Simulation summary

Calculations on fluorine incorporated in place of oxygen in the amorphous InGaZnO$_{4}$ network (at an O site with original bond lengths of 1.84 and 1.88 Å (Ga–O) and 2.03 Å (Zn–O)) with HSE06 (relaxed in HSE06) (remark: a learned potential made the glass; not checked against measurements; one site in one model; one of its charges may have a lower form; includes a lasting rearrangement of the glass) yield a charge-state transition level (+/-) under the CBM of -1.18 eV.